free-standing α-Al<sub>2</sub>O<sub>3</sub>(0001) thin film (corundum, R-3c, 7 cation layers), indices based on a 4.8 × 4.8 × 13.0 Å unit cell, 2×2 in-plane supercell, no adsorbates / r2SCAN+rVV10 (remark: not checked against measurements) / mean cation Bader charge in cation layer 1 (counted from the surface, mean of both faces): 2.48 e / mean cation Bader charge in cation layer 2 (counted from the surface, mean of both faces): 2.52 e / mean cation Bader charge in cation layer 3 (counted from the surface, mean of both faces): 2.52 e / mean cation Bader charge in cation layer 4 (counted from the surface, mean of both faces): 2.52 e
perovskite NaTaO3, (001) film at -3% biaxial strain, space group Pna21 / PBEsol (remark: not checked against measurements) / lowest zone-center optical phonon (20-atom cell, no LO-TO splitting): 65 cm-1 / highest zone-center optical phonon (20-atom cell, no LO-TO splitting): 963 cm-1
amorphous In-Ga-Zn oxide (In:Ga:Zn = 5:1:3), O atom (bonded to 3 In and 1 Zn at 1.98 to 2.17 Å), defect-free, quenched sample 4 / HSE06 on r2SCAN geometries (remark: such values missed their lab check; a learned potential made the glass) / quadrupole coupling C_Q of ¹⁷O: 1.87 MHz
GaAs (space group F-43m), ordered alloy with B on 1 of 8 Ga sites, neutral Ga7BAs8 cell of symmetry F-43m / RPBE / mean lattice constant a (of the host's cell): 5.691 Å
gas-phase dissociative electron attachment e⁻ + APTES → CH3CH2OSi(O)(OCH2CH3)CH2CH2CH2NH2⁻ + C2H5, parent molecule: (3-aminopropyl)triethoxysilane / PBE0-D3(BJ)//ωB97X-D3(BJ) (remark: not checked against measurements) / thermochemical threshold energy at 0 K: 0.42 eV
wurtzite CdS (space group P63mc), Sb on Cd's site / r2SCAN+rVV10 with HSE06 band edges / transition level above valence band (+2/+1): 0.40 eV / transition level below conduction band (+2/+1): 1.83 eV
FE HfO<sub>2</sub>(111) (Pca2_1) between Si-terminated CoSi<sub>2</sub>(111) plates with no voltage across them, 6 cation layers, fluorite (C1) CoSi<sub>2</sub> pseudomorphic to the film, single ferroelectric domain, abrupt junctions, P relative to centrosymmetric cubic fluorite / HSE06 band edges on the r2SCAN+rVV10 line-up (remark: this method missed its lab check; the electrode is strained by up to 5.3%) / electron barrier (interface that the polarization points away from): 2.20 eV / electron barrier (interface that the polarization points toward): 2.49 eV / hole barrier (interface that the polarization points away from): 3.93 eV / hole barrier (interface that the polarization points toward): 3.64 eV
monolayer H-MoTe2 on a polar monolayer of α-In2Se3, 2×2 on √3×√3 cells, rotated by 30°, the polar layer strained to fit, the polar layer's dipole towards H-MoTe2, which lies on its fourfold side / rev-vdW-DF2 (remark: not checked against measurements) / valence band maximum relative to the vacuum above: -5.091 eV / conduction band minimum relative to the vacuum above: -4.349 eV
isolated system of one neutral magnesium atom and one neutral aluminum atom, lowest electronic state found, classical scattering, repulsive part of the potential, Al projectile on a stationary Mg target, lab-frame energy / scalar-relativistic r2SCAN (remark: not checked against measurements) / nuclear stopping cross section (at 211 eV): 258 eV Å² / nuclear stopping cross section (at 633 eV): 428 eV Å² / nuclear stopping cross section (at 2110 eV): 598 eV Å² / nuclear stopping cross section (at 6330 eV): 709 eV Å²
bulk ZnO crystal (space group P63mc), etch reaction ZnO(s) + 2 HCl(g) + N2H4(g) → ZnCl2(N2H4)(g) + H2O(g) / HSE06-D3(BJ)//r2SCAN+rVV10 (remark: only r2SCAN+rVV10 has a lab check's verdict) / overall reaction energy per atom removed: -1.03 eV
Bi substituting for Hf at the 180° domain wall on (010) in ferroelectric orthorhombic (Pca2_1) Hf<sub>0.5</sub>Zr<sub>0.5</sub>O<sub>2</sub>, cations ordered in alternating (001) layers, Pbca-type wall reversing the tetragonal pattern but keeping polar-layer registry, q = -1 defect on the (0, 0, 0) site of the paraelectric parent cell, one per 53 Å² of wall / r2SCAN+rVV10 (remark: not checked against measurements; uncorrected for its images' field, which can attract the wall) / binding energy to the wall (positive if they attract): 0.070 eV / size of its energy difference between the two domains: 0.000 eV
rock-salt TiC (space group Fm-3m) / r2SCAN + Boltzmann transport (remark: this method missed its lab check) / phonon-limited resistivity at 295 K: 11.5 μΩ cm / phonon-limited resistivity at 373 K: 17.1 μΩ cm / phonon-limited resistivity at 673 K: 37.3 μΩ cm
gaseous SBr2, name: sulfur dibromide / binary-encounter-Bethe (BEB) theory on Hartree-Fock orbitals with an ωB97M-V threshold (remark: not checked against measurements) / total electron-impact ionization cross section at 70 eV: 11.2 Å² / total electron-impact ionization cross section at 100 eV: 10.5 Å² / total electron-impact ionization cross section at 200 eV: 7.84 Å² / total electron-impact ionization cross section at 500 eV: 4.38 Å² / total electron-impact ionization cross section at 1000 eV: 2.60 Å²
gas-phase reaction WF4 → WF3 + F / a collision-limit estimate on PBE0-D3(BJ) (remark: not checked against measurements) / log10 of an upper bound on the high-pressure rate constant in s⁻¹ (200 °C): -36.6 / log10 of an upper bound on the high-pressure rate constant in s⁻¹ (300 °C): -27.1 / log10 of an upper bound on the high-pressure rate constant in s⁻¹ (400 °C): -20.5
Ga<sub>2</sub>O<sub>3</sub> in the amorphous state, O atom (bonded to 3 Ga; 2.40 Å from the defect) at an O vacancy (charge 0; the missing O was bonded to 4 Ga; nearest metals Ga at 1.4 Å, Ga at 2.0 Å, Ga at 2.1 Å, Ga at 2.2 Å and Ga at 3.4 Å) / r2SCAN (remark: not checked against measurements; a learned potential made the glass; with the core hole its sign may differ) / initial-state O 1s binding-energy shift (relative to its element's mean in the defect-free film): 0.62 eV / initial-state O 1s binding-energy shift (relative to the same atom without the defect): 0.32 eV
hydroxylated α-quartz SiO<sub>2</sub>(0001) (9.7 geminal silanols/nm²) after adsorption of 1.4 HF/nm², simulation cell with a 1.44 nm² cross-section parallel to the surface / rev-vdW-DF2//r2SCAN+rVV10 / shift of the vacuum level from the unmodified surface (against the potential deep in the slab): -0.34 eV
Pt (space group Fm-3m, no. 225), O adatom on the (111) surface, O* on the hcp site in the middle of the terrace (CN = 3 to terrace Pt), one adsorbate per 8.3 Å step length, non-reconstructed (332) vicinal slab, 12.8 Å terraces, close-packed B-step with a triangular microfacet / PBEsol / height above the unrelaxed terrace: 1.30 Å / shortest O-Pt distance: 2.03 Å
a-Si<sub>3</sub>N<sub>4</sub> surface bearing 4.3 NH<sub>2</sub> groups and 4.3 NH groups per nm², reaction Co(CO)3(NO) → Co(CO)2(NO)* + CO, 1.16 nm² supercell, gas pressure 10 Pa / transition-state theory on optB88-vdW//r2SCAN+rVV10 (remark: not checked against measurements; its edge-sharing tetrahedra may be unusually reactive; one patch of a glass that a learned potential made; the slab has a lower form) / Arrhenius activation energy of desorption of the gaseous product (250 °C): 0.18 eV / log10 of the rate constant of desorption of the gaseous product in s⁻¹ (250 °C): 12.2
the gas-phase ligand exchange ScBr3 + AlCl3 → ScBr2Cl + AlBrCl2 / CCSD(T)//ωB97X-D3(BJ) (remark: not checked against measurements) / reaction enthalpy at 298 K: 3.3 kJ/mol
Gd-doped zinc-blende AlN (16.7% of cations replaced), stress-free, Al<sub>40</sub>Gd<sub>8</sub>N<sub>48</sub> SQS supercell, one configuration / HSE06 on r2SCAN+rVV10 geometries (remark: this method missed its lab check; 4f levels left out) / calculated band gap (counting any defect levels): 3.98 eV
H-terminated Si(001)-(2×1) under −3.0% in-plane strain, reaction Si2H6(g) + H* → SiH3* + SiH4(g) (exchange with a surface group; the molecule's Si atom gives one of its own H atoms to the leaving group, and takes the surface's) at a surface Si atom, cell cross-section 2.22 nm² parallel to the surface / r2SCAN+rVV10 / lower bound on the transition state's imaginary frequency: 57 cm-1
Sb substituting for one Zr atom at a depth of 1.1 Å in Si-terminated ZrSi<sub>2</sub>(021), axes c < a < b, Sb relaxes off the site / rev-vdW-DF2 (remark: this method missed its lab check on pure metals; reference state: metastable, as a structure with a displaced host atom lies lower) / segregation energy (from the like site 4.6 Å deep, negative if this site is favored): -1.96 eV
reaction Ir(EtCp)(chd)* → Ir(cyclo[C(CHCH3)CHCHCHCH])(chd)* + H* on Ir(111) precovered with 7.4 O per nm², 1.61 nm² cell, chd: 1,3-cyclohexadiene / harmonic transition-state theory on RPBE//rev-vdW-DF2 (remark: the barrier may be too high, as the path starts above the reactants' lowest state; any barrier to entering the layer is left out; may be too fast, as any rise to the separated fragments isn't counted) / log10 of the reaction probability per collision from the gas (300 °C, if the layer doesn't block it): -21.1
adsorbed CH<sub>3</sub>CN on Ni(111) / detailed balance with unit sticking on rev-vdW-DF2 (remark: this method missed its lab check on binding energies) / log10 of the desorption rate constant in s⁻¹ (200 °C): 0.4 / log10 of the desorption rate constant in s⁻¹ (300 °C): 3.2 / log10 of the desorption rate constant in s⁻¹ (400 °C): 5.2
Al(CH<sub>3</sub>)<sub>3</sub> on F-precovered Mo(110) (10.7 F/nm²), 1.12 nm² of surface per periodic cell / r2SCAN+rVV10//rev-vdW-DF2 (remark: the same calculation in rev-vdW-DF2 missed its lab check on clean surfaces; the layer rearranges into a higher form than its reference, and a lower one may exist; an adsorbed state may be short-lived; the layer has a lower arrangement that the search missed) / change in adsorption energy from the clean surface (positive if weaker): 0.37 eV
isolated system of one neutral xenon atom and one neutral tungsten atom, energetically most favorable electronic state identified / scalar-relativistic r2SCAN / energy of the next electron configuration found above the lowest (3.25 Å apart): 0.78 eV
amorphous HfO2 with 6.7 OH per nm², reaction PH3 → PH2* + H*, 1.19 nm² cell / HSE06-D3(BJ)//r2SCAN+rVV10 (remark: r2SCAN+rVV10 missed its lab check on barriers; a lower path may exist; one patch of a glass that a learned potential made; other bonds change too) / activation barrier (from the adsorbed state): 2.01 eV / transition-state energy (relative to the separated reactants): 1.30 eV
the reaction CF3CO* → CF3* + CO* on Rh(111) precovered with 4.0 CO per nm², 1.01 nm² cell / optB88-vdW//rev-vdW-DF2 (remark: the same calculation in rev-vdW-DF2 missed its lab check on clean surfaces' barriers) / activation barrier from the adsorbed reactant: 1.41 eV / reverse activation barrier from the separately adsorbed products: 2.16 eV / energy of the transition state less that on the clean surface, both relative to the gas: 0.06 eV
anatase TiO2 with 1 Mg for Ti and 2 Ta for Ti in 8 formula units, lowest arrangement found, stress-free, space group Cm / r2SCAN+rVV10 (remark: not checked against measurements) / shortest lattice constant: 3.807 Å / middle lattice constant: 3.813 Å / longest lattice constant: 9.724 Å / volume per formula unit: 35.29 Å³ / largest displacement from an ideal site: 0.15 Å
AlN (space group P6<sub>3</sub>mc, no. 186), hexagonal wurtzite, shear plane (10-11), shear direction [-12-10], cell otherwise free to deform / r2SCAN (remark: on a k-mesh that may miss the band edges) / calculated band gap (at 17.5% shear strain): 4.31 eV / calculated band gap (at 21% shear strain): 4.15 eV / calculated band gap (at 24.5% shear strain): 3.94 eV / calculated band gap (at 26.2% shear strain): 3.76 eV / calculated band gap (at 28% shear strain): 3.61 eV
amorphous In-Ga-Zn oxide (In:Ga:Zn = 1:2:1), metal atom (of those within 4 Å) whose 1s level changes most at an O vacancy (charge +2) / LAK ΔSCF on r2SCAN geometries (remark: not checked against measurements; a learned potential made the glass; without the cell's charged background, about 0.2 eV higher per unit of positive charge; some sites include a lasting rearrangement of the glass) / core-level Zn 2p binding-energy shift (relative to its element's mean in the defect-free film, mean over 5 sites where that is Zn): 0.50 eV / core-level Zn 2p binding-energy shift (relative to its element's mean in the defect-free film, lowest of 5 sites where that is Zn): -0.26 eV / core-level Zn 2p binding-energy shift (relative to its element's mean in the defect-free film, highest of 5 sites where that is Zn): 0.95 eV
boron at the Σ7 (321)[-111] symmetric tilt grain boundary in body-centered cubic tungsten, A = 0.94 nm² per solute / RPBE (remark: the same calculation in r2SCAN missed its lab check) / segregation energy from an interstitial site in bulk W (negative if bound) (most stable site): -3.22 eV